Computed values

| Crystal | Symmetry | System | Theory | Result |
|---|---|---|---|---|
| ZrHf2SSe5 | #156 | uniaxial [0001] strain of +1%, laterally clamped | HSE06@PBE | calculated energy band gap 1.17 eV |
| SbO | #221 | - | DFT (r2SCAN) | crystallographic density Dx 6.899 g/cc; average nearest-neighbor distance ⟨dNN⟩ 2.317 Å; lattice parameter a 4.633 Å; average nearest-neighbor distance at the 4-coordinate Sb site 2.317 Å |
| vacancy-ordered double perovskite Cs2SnI6 | - | -2% strain applied along the [111] axis | DFT-PBE | calculated smallest direct gap 0.228 eV |
| VNbO4 | Cmmm | - | PET-OMat-S (machine-learned potential) | energy difference ΔE with respect to the Pc phase 15.65 meV atom⁻¹ |